## CaTiN2 (calcium titanium nitride) (space group #129), (001) face
DFT (r2SCAN) results
ionization potential: 3.18 eV

## chalcopyrite ZnSiP2 (space group I-42d)
DFT (r2SCAN) results
Eb (hydrogenic donor): 45.3 meV
orbit radius of a donor electron in the hydrogenic model: 13.8 Å
effective static dielectric constant seen by a point charge: 11.2

## TaNiGe (tantalum nickel germanide) (space group #62)
DFT (r2SCAN) results
ΔHf: -0.45 eV atom⁻¹

## Ca2ErTaO6 (calcium erbium tantalum oxide) (space group #7)
hybrid DFT (HSE06) results
remark: 4f levels left out
calculated band gap Eg: 6.17 eV

## Ba4CaFe6LaO16 (space group #47)
r2SCAN+U results
total magnetic moment per atom: 0.00 μB/atom

## AsSe2 (space group C2)
hybrid DFT (HSE06) results
calculated band gap Eg: 1.75 eV

## Y2Te3 (yttrium telluride) (space group #166)
r2SCAN+rVV10 results
mean atomic volume: 34.6 A^3/atom

## Ni9Rh2O13 (nickel rhodium oxide) (space group #12)
DFT (r2SCAN) results
G: 72 GPa
tensile modulus: 188 GPa

## Ru-Ir-Ga compound RuIr3Ga4 (space group #229)
DFT (r2SCAN) results
crystal density: 14.50 g/cm³
formation energy ΔEcp relative to the most competing phases: -6 meV per atom
cohesive energy (E_coh): 5.35 eV atom⁻¹
density of states at the Fermi level: 0.17 per eV per atom

## Ga7InMg3Te16Zn (space group #81)
DFT (r2SCAN) results
ΔHf: -0.56 eV atom⁻¹

## YCo4B (yttrium cobalt boride) (space group #191), (10-11) face
DFT (r2SCAN) results
E_surf: 2.18 J m⁻²

## Li9WN5 (space group I-4)
DD-RSH-CAM with spin-orbit coupling results
calculated energy by which the lowest direct gap exceeds the band gap with the DD-RSH-CAM functional: 0.12 eV

## N2PoTh2 (space group #139)
an optimally tuned hybrid (PBE-based, with a spin-orbit correction) results
calculated band gap indirectness (E_dir − Eg) from the optimally tuned hybrid: 0.09 eV

## CuZn14Ga3Al6TaV7N32 (space group P1)
DFT (r2SCAN) results
formation energy ΔEcp relative to the most competing phases: 25 meV per atom

## BaSrTi2O6 (barium strontium titanium oxide) (space group #123), (101) face
DFT (r2SCAN) results
E_surf: 1.22 J m⁻²

## VRuPd (space group P4/nmm), (001) surface
RPBE results
DFT-RPBE adsorption energy E_ads of H: 0.02 eV
CO adsorption energy (RPBE): -0.56 eV
E_ads(H) − E_ads(CO) (RPBE): 0.58 eV

## NiCu2Sn4 (space group C2/m), (10-1) surface, slab: large
RPBE results
DFT-RPBE adsorption energy E_ads of H: 0.19 eV
CO adsorption energy (RPBE): -0.59 eV
E_ads(H) − E_ads(CO) (RPBE): 0.78 eV

## Sc3CrC3 (scandium chromium carbide) (space group #63)
DFT (r2SCAN) results
remark: the magnetic order is undecided
site magnetic moment (max.): 0.07 Bohr magnetons
saturation magnetization: 0.07 T
absolute spin polarisation at the Fermi level: 14 %
energetic preference for ferromagnetism over the lowest-lying alternative ordering: 2 meV per magnetic atom

## 1T-PdSe2 (space group #164)
r2SCAN+rVV10 results
total magnetic moment per atom: 0.00 μB/atom

## NaLiO (space group P4/nmm)
DFT (r2SCAN) results
crystal density: 2.36 g/cm³
formation energy ΔEcp relative to the most competing phases: 82 meV per atom
cohesive energy (E_coh): 3.42 eV atom⁻¹

## Fe7Ni8Ge8 (space group F-43m), double counting: fixed, kelvin: 600
r2SCAN+DMFT at 600 K with a fixed double counting, paramagnetic results
PM-state E_gap (DMFT): 0.0 eV
maximum persistent local magnetic moment along one axis in the paramagnetic state (DMFT): 2.32 Bohr magnetons
largest instantaneous local magnetic moment along one axis from DMFT: 2.64 Bohr magnetons

## KNa11Rh6F36 (potassium sodium rhodium fluoride) (space group #150)
DFT (r2SCAN) results
remark: the magnetic order is undecided
site magnetic moment (max.): 0.58 Bohr magnetons
saturation magnetization: 0.00 T
energetic preference for ferromagnetism over the lowest-lying alternative ordering: -1 meV per magnetic atom

## HfCo2Zn (space group Fm-3m)
DFT (r2SCAN) results
total magnetic moment per atom: 0.00 μB/atom

## Co2MnFeS4 (cobalt manganese iron sulfide) (space group #82)
DFT (r2SCAN) results
ΔHf: -0.65 eV atom⁻¹